Calculated properties

MgLaCuP2 (P3m1), Sb substituting for Mg, 1 in 6; HSE06; calculated width of the largest electronic gap close to EF: 0.378 eV; calculated E_gap (HOMO-LUMO): 0.000 eV
TiZnZr4 (P4/mmm), (101) face, film thickness 6.0 Å; PBEsol; surface energy: 1.96 J/m²
In5Ir2 (C2/c); r²SCAN; E_f: -0.26 eV atom⁻¹
Hf2S (P6_3/mmc); HSE06; average DOS within approximately ±0.4 eV of the Fermi level: 0.313 states/eV per atom